Simulation summary

N12 gives a (001) slab of Sc2Y3 (space group #15) (12.4 Å film) (remark: doubtful: it includes the strain energy of another functional's geometry) a γ_surf of 1.43 J/m^2.